CsCuC2 (space group P4_2/mmc, no. 131), ε = +1.5% along [110], all other strain components zero by MS-B86bl → computed minimum direct energy gap 2.068 eV
BaCu2HfS4 (space group I222), +1.2% uniaxial strain along [100] by GW (G₀W₀@r2SCAN) → computed minimum direct energy gap 2.457 eV